Ti(0001)–ZrO2-terminated cubic perovskite-structured BaZrO3(001) interface by r²SCAN+rVV10 with HSE06 band edges -> electron barrier 0.545 eV
Co2MnSn(111) grown on cubic ZnS(111)A by r²SCAN+rVV10 (remark: this method failed a lab check: work of separation) -> work of separation 2.35 J/m²
Fm-3m Au(111) on R-3c NdAlO3(11-20) by r²SCAN+rVV10 (remark: this method failed a lab check: work of separation) -> work of separation 0.825 J/m²
ZrC on Cd2SeTe(110) by r²SCAN with HSE06 band edges (remark: this method failed a lab check: a barrier's change between two contacts on one III–V crystal; this method failed a lab check: a barrier's change between two nitrides or other such compounds on Si or Ge) -> electron barrier -0.259 eV, hole barrier 1.36 eV